Computed values

With DFT (r2SCAN), we obtain for LiAgSO4 (space group I-4) a hydrostatic pressure coefficient of the energy gap of 5.8 meV/GPa, a calculated band gap volume deformation potential of -0.29 eV, a calculated aV (lowest direct gap) of -0.59 eV and a B of 49.5 GPa. With r²SCAN+U+rVV10, we obtain for monoclinic chromous bromide (space group C2/m) a hydrostatic pressure coefficient of the energy gap of -120 meV/GPa, a calculated band gap volume deformation potential of 2.07 eV, a calculated aV (lowest direct gap) of 2.07 eV, a logarithmic volume derivative of the magnetic moment of 0.07 and a B of 17.3 GPa. With DFT (r2SCAN), we obtain for α-dizirconium oxide phosphate a hydrostatic pressure coefficient of the energy gap of 27.7 meV/GPa, a calculated band gap volume deformation potential of -1.81 eV, a calculated aV (lowest direct gap) of -0.70 eV and a B of 65.1 GPa. Calculations on orthorhombic CdSrGeS4 (space group Ama2) with r²SCAN+rVV10 yield a hydrostatic pressure coefficient of the energy gap of -33.7 meV/GPa, a calculated band gap volume deformation potential of 1.36 eV, a calculated aV (lowest direct gap) of 1.36 eV and a B of 40.4 GPa. With DFT (r2SCAN), we obtain for low-temperature monoclinic sodium dodecaborate a hydrostatic pressure coefficient of the energy gap of 158 meV/GPa, a calculated band gap volume deformation potential of -2.00 eV, a calculated aV (lowest direct gap) of -2.14 eV and a B of 12.7 GPa. Calculations on triclinic CsSb2Se4 (space group P-1) with r²SCAN+rVV10 yield a hydrostatic pressure coefficient of the energy gap of -105 meV/GPa, a calculated band gap volume deformation potential of 2.10 eV, a calculated aV (lowest direct gap) of 1.93 eV and a B of 19.9 GPa. With DFT (r2SCAN), we obtain for La3MnFeS7 (space group P63) a hydrostatic pressure coefficient of the energy gap of 0.7 meV/GPa, a calculated band gap volume deformation potential of -0.04 eV, a calculated aV (lowest direct gap) of -0.08 eV, a logarithmic volume derivative of the magnetic moment of 0.17 and a B of 59.2 GPa. With DFT (r2SCAN), we obtain for orthorhombic TlK (space group Cmce) a hydrostatic pressure coefficient of the energy gap of -110 meV/GPa, a calculated band gap volume deformation potential of 1.29 eV, a calculated aV (lowest direct gap) of 1.21 eV and a B of 11.7 GPa. Calculations on trigonal ordered Mg0.2Hg0.8S (space group P3m1) with r²SCAN+rVV10 yield a hydrostatic pressure coefficient of the energy gap of 15.9 meV/GPa, a calculated band gap volume deformation potential of -0.97 eV, a calculated aV (lowest direct gap) of -0.97 eV and a B of 61.2 GPa. With DFT (r2SCAN), we obtain for monoclinic Ti4Sr2O9F2 (space group C2/m) a hydrostatic pressure coefficient of the energy gap of -3.6 meV/GPa, a calculated band gap volume deformation potential of 0.44 eV and a B of 124 GPa. Calculations on double perovskite Ti2FeCaO6 with r²SCAN+U yield a hydrostatic pressure coefficient of the energy gap of -7.1 meV/GPa, a calculated band gap volume deformation potential of 1.48 eV, a calculated aV (lowest direct gap) of 1.24 eV, a logarithmic volume derivative of the magnetic moment of 0.00 and a B of 208 GPa. With DFT (r2SCAN), we obtain for orthorhombic CrSr3N4 (space group Pmn2_1) a hydrostatic pressure coefficient of the energy gap of 10.9 meV/GPa, a calculated band gap volume deformation potential of -0.85 eV, a calculated aV (lowest direct gap) of -1.11 eV and a B of 78.2 GPa. With DFT (r2SCAN), we obtain for AgMgF3 (space group Pnma) a hydrostatic pressure coefficient of the energy gap of 6.8 meV/GPa, a calculated band gap volume deformation potential of -0.65 eV, a calculated aV (lowest direct gap) of -0.65 eV and a B of 94.7 GPa. With r²SCAN+U, we obtain for CrGeMoO6 (space group P42nm) a hydrostatic pressure coefficient of the energy gap of -6.3 meV/GPa, a calculated band gap volume deformation potential of 1.58 eV, a calculated aV (lowest direct gap) of 1.58 eV, a logarithmic volume derivative of the magnetic moment of 0.32 and a B of 248 GPa. Calculations on trigonal calcium hexafluoroplatinate(IV) (space group P-31c) with DFT (r2SCAN) yield a hydrostatic pressure coefficient of the energy gap of 5.3 meV/GPa, a calculated band gap volume deformation potential of -0.12 eV, a calculated aV (lowest direct gap) of -0.12 eV and a B of 22.0 GPa. Calculations on triclinic Mn2V3SbP6O24 (space group P1) with r²SCAN+U yield a hydrostatic pressure coefficient of the energy gap of 1.3 meV/GPa, a calculated band gap volume deformation potential of -0.18 eV, a calculated aV (lowest direct gap) of -0.16 eV, a logarithmic volume derivative of the magnetic moment of 0.10 and a B of 140 GPa.